Calculated properties

| compound | symmetry | functional | result |
|---|---|---|---|
| GaAlTe2 | Cmc21 | an optimally tuned hybrid (PBE-based) | tuned amount of Fock exchange in the short range 31.3 %; Wannier function spread (tuning orbital) 3.36 Å² |
| V2Si3As | P4/nmm | DFT-r2SCAN | formation energy per atom -0.35 eV per atom |
| RhPd7S8 | Pm | DFT-r2SCAN | volumetric mass density 6.62 g/cm^3; E_hull (compound itself excluded from the hull) 37 meV atom⁻¹; cohesive energy 4.05 eV per atom |
| Sn4Pt4Hf3Sc | P-43m | DFT-r2SCAN | volumetric mass density 11.86 g/cm^3; E_hull (compound itself excluded from the hull) 2 meV atom⁻¹; cohesive energy 6.00 eV per atom; DOS(E_F) 0.43 per eV per atom |